When a neutral Ge vacancy (5-fold site) in ordered SrAg2Sn0.5Ge1.5 (P-4m2, #115) (cell size N_atoms = 30) is calculated with DFT-r2SCAN, the mean outward shift of the defect site's first shell of neighbours is -0.417 Å and the largest shift of a host atom is 2.536 Å.
When a (100)-oriented surface of V7Ge (I4/mmm, #139) (6.3 Å thin film) is calculated with DFT-PBEsol, the work function is 4.70 eV.
When Ti on the Ca site (next to 12 Au and 2 Ca) in BiAu3Ca2 (P6/mmm, #191) (sublattice concentration 1/12) is calculated with DFT-PBEsol (remark: doubtful), the density of states within about 0.4 eV of the Fermi level is 0.380 states/eV per atom and the net spin moment of the cell is 0.483 μB.
We ran OFR2 on the neutral Cr self-interstitial in TiCrAgS4 (P2/m, #10) (cell size N_atoms = 28) (remark: doubtful: the moment doesn't fit the electron count, so bands are partly filled on this k-mesh) and found that its net spin moment of the cell is 16.25 μB and its largest spin moment on one atom is 3.803 μB.
When a (101)-oriented surface of RhMo2V3 (P4/mmm, #123) (5.7 Å thin film) is calculated with DFT (LDA), the density of states within about 0.2 eV of the Fermi level is 1.254 states/eV per atom.
When a sheet of ordered W0.5Mo0.5SeTe (C2/m, #12) (2-layer slab) is calculated with r²SCAN+D3(BJ), the cleavage energy is 0.48 J/m².
When Rb2K4AsBi (Amm2, #38) is calculated with DFT-r2SCAN, the volume is 43.9 Å³ per atom.
When Mg substituting for Li (site 2 of 2) in hexagonal LiO (P63/mmc) (1 in 16) is calculated with DFT-r2SCAN, the net spin moment of the cell is 1 μB and the largest spin moment on one atom is 0.148 μB.
When Zn on the Cu site in CuYOSe (P4/nmm, #129) (sublattice concentration 1/8) is calculated with DFT-r2SCAN, the substitution energy is 1.33 eV.
We ran DFT-PBEsol on a (11-20)-oriented surface of YCaSeS (R3m, #160) (4.0 Å thin film) and found that its work function is 2.61 eV.
We ran WC on V3K2RbCl18 (Imm2, #44) (remark: doubtful: it includes the strain energy of another functional's geometry) and found that its energy of mixing from KVCl6 and RbVCl6 in the F-43m structure is -0.009 meV/atom.
When Ni2FeO4 (Fd-3m, #227) is calculated with DFT-r2SCAN, the theoretical band gap is 0.00 eV.